DFT results

dehydrated amorphous SiO2 with strained, exposed Si sites and 1.4 free OH/nm², O atom (bonded to Mo) of intact adsorbed MoOCl4, adsorbed at an areal density of 0.69/nm² / r2SCAN+rVV10 (remark: one small patch, and a learned potential made the glass; the surface is metastable, as it has a lower form; at best metastable, as a reacted form is lower) / O–Mo bond length: 1.66 angstrom / height along the surface normal, measured from the adsorbate-free slab's topmost heavy atom: 3.2 angstrom
GaN, Ta atom occupying a Ga lattice site (TaGa), lowest formation energy configuration for each q / HSE06 (remark: not checked against measurements) / hydrostatic strain-induced shift in formation energy for charge state q = +2 at ΔV/V = -1.5%, with EF at the valence band maximum: 124 meV / hydrostatic strain-induced shift in formation energy for charge state q = +2 at ΔV/V = +1.5%, with EF at the valence band maximum: -119 meV / ΔE_form (-2% biaxial strain, (001) plane, q = +2, EF at VBM): 436 meV / ΔE_form (+2% biaxial strain, (001) plane, q = +2, EF at VBM): -154 meV / ΔE_form (-1% strain, uniaxial stress ∥ [100], q = +2, EF at VBM, most stable orientation): 147 meV / ΔE_form (+1% strain, uniaxial stress ∥ [100], q = +2, EF at VBM, most stable orientation): -2 meV
dissociative attachment process e + P(O)H2 → H + P(O)H⁻ in the gas phase / ωB97M-V//ωB97X-D3(BJ) (remark: not checked against measurements) / thermochemical threshold at 0 K: 0.99 eV
amorphous Al2O3 with a surface OH density of 7.2 nm⁻², C atom (bonded to 2 H and 2 C; C-C 1.52 to 1.53 Å) of intact adsorbed butanal, adsorbed at an areal density of 0.90/nm² / r2SCAN on r2SCAN+rVV10 geometries (remark: one small patch, and a learned potential made the glass; the surface is metastable, as it has a lower form) / ground-state partial charge on C from Bader analysis: 0.04 e / Bader charge of C with the core hole (hole charge included): -1.05 e / gain in QTAIM electron population of the adsorbate due to the core hole (exaggerates the charge transfer): 0.07
HfO2:Al (Pca2₁, 6.25% cation-site substitution, 1.56% of O sites vacant for charge balance), Hf30Al2O63 SQS (one configuration), (111) film strained biaxially by -2%, collective polarization reversal, anions crossing the cation planes, Pbcm-mediated / PBEsol (remark: the same calculation in r2SCAN+rVV10 missed its lab check; the polar phase is strongly distorted; real films switch at far lower fields) / theoretical intrinsic coercivity from the steepest slope of the polarization-reversal path, forward: 18.5 MV/cm / ideal coercive field from the steepest point of the switching energy profile, backward: 14.9 MV/cm
2H-WSe2 (space group P63/mmc), interstitial Ru / r2SCAN+rVV10 with HSE06 band edges (remark: a lower state may be missing; less sure for a partly filled d or f shell; a charge may not be stable) / trap level Et − Ev (+2/+1): 0.24 eV / trap depth Ec − Et (+2/+1): 1.26 eV / trap level Et − Ev (-1/-2): 1.21 eV / trap depth Ec − Et (-1/-2): 0.29 eV
wz-CoO(0001) with 5.7 bridging OH nm⁻², as a model of the native oxide on cobalt, reaction [C2H3O2]* + HfCl4 → Cl* + [C2H3O2]HfCl3* at a full inhibitor layer of acetic acid (bound by AcOH + OH* → C2H3O2* + H2O; 5.7 per nm²), surface cell area 1.40 nm² / rev-vdW-DF2//r2SCAN+rVV10 (remark: not checked against measurements; a higher saddle may lie on the way; an unconfirmed saddle; this method nearly closes the oxide's gap) / apparent activation energy relative to the separated reactants: 0.08 eV / activation barrier from the adsorbed state: 0.35 eV
a single Mo adatom at a close-packed step, with Ti in every second site of its edge, of Mo(110) / PBEsol (remark: the same calculation in r2SCAN+rVV10 missed its lab check on barriers; the adatom is metastable, as it's lower once it enters or rearranges the surface; the added element's arrangement is assumed) / activation energy for adatom hopping on the upper terrace: 0.712 eV / Ed for hopping along the lower side of the step edge: 0.739 eV / step-down diffusion barrier via the hopping mechanism, relative to the upper-edge site: 2.271 eV / Ehrlich-Schwoebel (ES) barrier, hopping mechanism, as descent saddle minus terrace saddle: 1.781 eV / step-descent barrier by exchange, from the upper step edge: 0.680 eV / Ehrlich-Schwoebel (ES) barrier, exchange mechanism, as descent saddle minus terrace saddle: 0.189 eV
bare β-Ga2O3(010), Cl atom (in Cl3Hf; bonded to Hf) of the adsorbed product of the step HfCl4 → HfCl3* + Cl*, coverage 0.73 per nm² / PBEsol ΔSCF on r2SCAN+rVV10 geometries (remark: not checked against measurements; the surface is metastable, as it has a lower form; the product may have lower forms) / Cl 2p3/2 CLS vs. Hf-bonded Cl in gas-phase HfCl4: -0.94 eV
amorphous AlF3, reaction Al* + 3 F* + SiBr4(g) → Al vacancy + AlF2Br(g) + SiFBr3(g) at a top Al atom (originally bonded to 5 F), 1.39 nm² cell / HSE06-D3(BJ)//r2SCAN+rVV10 (remark: r2SCAN+rVV10 missed its lab check on which materials etch; one site of one small amorphous model) / ΔE_rxn per atom removed (overall reaction): 3.66 eV
amorphous In-Ga mixed oxide with a molar In-to-Ga ratio of 2:1, O atom (bonded to 2 In and 1 Ga; 2.27 Å from the defect) at an O vacancy (charge +2; the missing O was bonded to 2 In and 1 Ga; nearest metals Ga at 1.8 Å, In at 2.5 Å, In at 2.6 Å, In at 2.9 Å and In at 3.4 Å) / LAK on r2SCAN geometries (remark: such values missed their lab check; a learned potential made the glass; includes a lasting rearrangement of the glass) / ¹⁷O quadrupole coupling C_Q (eQV_zz/h): 4.16 MHz
NH2/NH-terminated amorphous Si3N4 (4.3 NH2/nm², 4.3 NH/nm²), reaction Ru(tmm)(CO)3 → Ru(tmm)(CO)2* + CO (Ru(tmm)(CO)3 = tricarbonyl(trimethylenemethane)ruthenium) at a full inhibitor layer of hexafluoroacetylacetone (enol) (bound by Hhfac + NH2* → C5HO2F6* + NH3; 1.7 per nm²), 1.16 nm² surface unit cell, gas-phase pressure of 10 Pa / transition-state theory on optB88-vdW//r2SCAN+rVV10 (remark: not checked against measurements; an unconfirmed saddle; its edge-sharing tetrahedra may be unusually reactive; one patch of a glass that a learned potential made; the slab has a lower form; with estimated vibrations) / base-10 logarithm of the per-site net rate in s⁻¹ at 150 °C, assuming no competing reactions: -21.5 / base-10 logarithm of the per-site net rate in s⁻¹ at 250 °C, assuming no competing reactions: -17.4 / base-10 logarithm of the per-site net rate in s⁻¹ at 350 °C, assuming no competing reactions: -14.7
gas-phase dissociative electron attachment e⁻ + As(NMe2) → As + NMe2⁻ / PBE0-D3(BJ)//ωB97X-D3(BJ) (remark: not checked against measurements; a ground state's spin is unsure) / thermochemical threshold at 0 K: 1.80 eV
non-crystalline In–Ga–Zn oxide with [In]:[Ga]:[Zn] = 1:3:6, Zn atom (bonded to 4 O at 1.92 to 2.01 Å), quenched structure 3, no defects / r2SCAN with semicore states (remark: such values missed their lab check; a learned potential made the glass; the sign means little, as η is near 1) / QCC C_Q for Zn-67: -14.3 MHz
β-SiC, Y atom occupying a C lattice site (YC), 1×10²⁰ cm⁻³ defects in the +3 charge state, Y displaced from the lattice site on relaxation, without phonon–carrier scattering / r2SCAN + T-matrix and Boltzmann transport (remark: this method missed its lab check on dopants that give free carriers; the defect's scattering is probably a little low; may not be converged in the phonon mesh) / reduction in lattice thermal conductivity at room temperature: 70 % / defect-induced thermal resistivity at room temperature: 4.7 m K/kW
low-density non-crystalline InGaZnO4 (mass density 5.53 g/cm³), In atom (bonded to 5 O and 1 H; to 6 O without the defect; 1.99 Å from the defect) at an O vacancy holding one H (charge -1; as H on metal; the missing O was bonded to 3 In and 1 Ga; nearest metals Ga at 2.0 Å, In at 2.2 Å, In at 2.3 Å, In at 2.7 Å and In at 3.0 Å) / LAK on r2SCAN geometries (remark: such values missed their lab check, which had only other elements; a learned potential made the glass; metals trap two of the electrons, and in HSE06 such forms are almost never as stable as charge +1) / ¹¹⁵In quadrupole coupling C_Q (eQV_zz/h): 105 MHz